Computed values

compound & symmetry & functional & result \\
\hline
Na3UGe2Se6 & C2/m & r2SCAN+rVV10 & d_NN(U–Se) 2.76 Å; d_NN(Ge–Se) 2.81 Å; d_NN(Na–Se) 2.98 Å \\
Co7Pt3 & C2/m & r2SCAN & theoretical band gap 0.00 eV \\
BaCaCuF6 & Imma & r2SCAN+U & net magnetic moment μ 0.00 Bohr magnetons per atom \\
Tl2Cu2ZrSe4 & C2/m & r2SCAN & ⟨V_Bader⟩(Tl) 29.6 Å³; ⟨V_Bader⟩(Cu) 13.3 Å³; ⟨V_Bader⟩(Zr) 13.7 Å³; ⟨V_Bader⟩(Se) 28.3 Å³ \\
AuGe13Si17P & Pm & r2SCAN & second-order elastic constant C44 36.8 GPa; second-order elastic constant C55 70.6 GPa; second-order elastic constant C66 67.4 GPa; second-order elastic constant C15 -2.9 GPa; second-order elastic constant C25 -0.1 GPa; second-order elastic constant C35 -3.3 GPa \\
La2MnIr4Ga3 & P-4m2 & r2SCAN & absolute local spin moment on Mn including SOC 3.73 μB \\
C6H4Cl2N2O & C2/c & r2SCAN+rVV10 & density of states effective mass for electrons 6.5 m_0; effective density of states for electrons at room temperature 4.2e+20 per cm³; energy offset of the second conduction band from the first 0.00 eV; hole effective mass 5.3 m_0; m*_DOS,h 7.9 m_0; N_v at room temperature 5.6e+20 per cm³ \\
PbPtPuO6 & P-31c & r2SCAN shifted to the HSE06 gap & lowest photon energy with direct absorption coefficient α_dir ≥ 1 μm⁻¹ 2.94 eV; theoretical absorption threshold measured from the band-gap energy 0.06 eV; lowest photon energy with direct absorption coefficient α_dir ≥ 10 μm⁻¹ 3.73 eV; absorption coefficient at 589 nm from direct transitions 0.00 per μm; ideal PCE at 0.5 μm absorber thickness (direct transitions only) 2.9 % \\